We ran DFT-r2SCAN on Ga8Rh3La3 (C2/m, No. 12) and found that its avg. Bader charge (La) is 1.43 e, its avg. Bader charge (Rh) is -1.03 e and its avg. Bader charge (Ga) is -0.15 e.